Simulation summary

Q: What does r2SCAN meta-GGA give for CaTi4O9 [P4/n]?
A: The square root of the per-axis mean-square displacement (MSD) of Ca at 0 K is 0.048 Å, the square root of the per-axis mean-square displacement (MSD) of Ti at 0 K is 0.040 Å and the square root of the per-axis mean-square displacement (MSD) of O at 0 K is 0.059 Å.

Task: estimate the r2SCAN meta-GGA result for SrPtGa [Pnma].
Answer: platinum electric field gradient (V_zz) 16.5 ×10²¹ V/m² and platinum electric field gradient (EFG) asymmetry parameter 0.06